First-principles data

- TiBr₃ (titanium(III) bromide), 2D sheet: DFT (LDA) workfunction 5.00 eV
- ReMoS₄, 2D sheet, biaxial strain ε_∥ = +1.5%: DFT (LDA) workfunction 4.67 eV
- ZrTe2, sheet: DFT (LDA) workfunction 5.12 eV
- VTe₂ (vanadium(IV) telluride), 2D sheet, at the lattice parameters of CrTe₂: DFT-PBE workfunction 4.73 eV
- NbS₂ (niobium(IV) sulfide), 2D sheet: DFT (r2SCAN) workfunction 5.46 eV
- SnZrSe₄, 2D sheet: DFT (r2SCAN) workfunction 6.17 eV
- MnFeTe2, sheet, +1% uniaxial strain in its plane, at right angles to a shortest lattice vector: DFT-PBE workfunction 4.32 eV
- HfZrSe2Te2, sheet, -1.5% biaxial strain in its plane: DFT-PBE (remark: doubtful) workfunction 4.71 eV
- WNb₃S₄Se₄, 2D sheet, +3% in-plane uniaxial strain perpendicular to the shortest lattice vector: DFT (LDA) (remark: doubtful) workfunction 5.82 eV
- GeGa₂Se₄, 2D sheet: hybrid DFT (HSE06) (remark: doubtful: this k-mesh is coarse for a metal) workfunction 5.28 eV
- TaS₂ (tantalum disulphide), 2D sheet, biaxial strain ε_∥ = -0.8%: DFT-PBE workfunction 5.89 eV
- TiSnSSe₃, 2D sheet: DFT (r2SCAN) (remark: doubtful) workfunction 6.08 eV
- TiHf₂Se₃Te₃, 2D sheet: DFT-PBE workfunction 4.92 eV
- ReTiS₄, 2D sheet: DFT-PBEsol workfunction 5.83 eV
- Sn2VS4Se2, sheet: DFT (LDA) (remark: doubtful) workfunction 6.04 eV
- Fe2AsI, sheet, +1% uniaxial strain in its plane, at right angles to a shortest lattice vector, other dimensions held: DFT-PBE (remark: doubtful) workfunction 5.16 eV
- HfTiSe2Te2, sheet: DFT (r2SCAN) (remark: doubtful) workfunction 4.97 eV
- NbSnSe2Te2, sheet: DFT-PBE (remark: doubtful) workfunction 4.93 eV
- NbW3S8, sheet, +1.2% uniaxial strain along a shortest lattice vector: DFT (r2SCAN) workfunction 5.91 eV
- ordered FeS₀.₅Se₀.₅, 2D sheet, uniaxial Δa/a_0 = +1.5%, with a the shortest lattice vector: PBE0 (remark: doubtful: the k-mesh, or the interpolation on it, may be too coarse) workfunction 4.70 eV
- V₂Te₂P, 2D sheet: DFT (r2SCAN) workfunction 4.63 eV
- TaAlSe₂Te₂, 2D sheet, uniaxial Δa/a_0 = -1.5%, with a the shortest lattice vector: DFT-PBEsol (remark: doubtful) workfunction 4.76 eV
- NbNiSe₄, 2D sheet: DFT-PBE workfunction 5.03 eV
- VSnSe4, sheet, +1% uniaxial strain along a shortest lattice vector: DFT-PBEsol workfunction 5.44 eV